First-principles data

BaHfPBi (R3m) | DFT-PBE | density of states within about 0.2 eV of the Fermi level 0.428 states/eV per atom | mean Fermi velocity 4.950 10⁵ m/s
cubic palladium (Fm-3m), (001) biaxial strain, ε = -3% | MACE-MPA-0 (machine-learned potential) | energy relative to the unstrained cell 12.38 meV/atom | mean in-plane stress, positive in tension -4.689 GPa
Cu2O (Pn-3m), +3% uniaxial strain along [110] | DFT-PBE | energy relative to the unstrained cell 0.765 meV/atom | uniaxial stress, positive in tension 0.566 GPa
Mg2V3O8 (P31c) | DFT-r2SCAN | net moment 0.23 μB/atom